- Rb3PbCu2F9 in P-3m1: r²SCAN E_form -2.4 eV per atom
- Cs3K3HgCl8 in R-3m: r2SCAN+rVV10 E_form -2.0 eV per atom
- RbAgNpS3 in Cmcm: r2SCAN+rVV10 E_form -1.4 eV per atom
- Zn(H2SO4)2(HSO4)2 in P21/c: r2SCAN+rVV10 E_form -1.3 eV per atom
- BaPd2SnP in P4/nmm: r²SCAN E_form -0.8 eV per atom
- CuAgZn2 in P4/mmm: r²SCAN E_form 0.0 eV per atom
- ScSnF5 in Immm: r²SCAN E_form -3.4 eV per atom
- LaHCl2 in P63/mmc: r2SCAN+rVV10 E_form -2.2 eV per atom
- Ba2RuO3 in Immm: r²SCAN E_form -2.2 eV per atom
- Cs2Mg5Sn3 in I4/mmm: r²SCAN E_form -0.3 eV per atom
- La4CoRh in C2/m: r²SCAN E_form -0.3 eV per atom
- Li2CaSnS4 in I-42m: r²SCAN E_form -1.4 eV per atom
- NaNiHP2O7 in P-1: r2SCAN+U E_form -2.2 eV per atom
- Rb2CdNiF6 in Fm-3m: r2SCAN+U E_form -2.7 eV per atom
- K3Tl2AgBr6 in C2/m: r2SCAN+rVV10 E_form -1.3 eV per atom
- Ca4PtAg3 in Pm: r²SCAN E_form -0.5 eV per atom
- Pt5Al2Si in Pbam: r²SCAN E_form -0.8 eV per atom
- Y2Co2Ru in C2/c: r²SCAN E_form -0.2 eV per atom
- Pd3Se in Immm: r²SCAN E_form -0.1 eV per atom
- La4Pd7Au in P-1: r²SCAN E_form -0.8 eV per atom
- VRh2 in Pnma: r²SCAN E_form -0.4 eV per atom
- ghiaraite (CaCl2·4H2O): r2SCAN+rVV10 E_form -1.4 eV per atom; vs experimental value: formation enthalpy -480.3 kcal/mol for CaCl2(H2O)4 (298 K)
- Cs2CeNdS4 in P-3m1: r2SCAN+rVV10 E_form -2.1 eV per atom
- AgCrZrS4 in Cm: r²SCAN E_form -1.2 eV per atom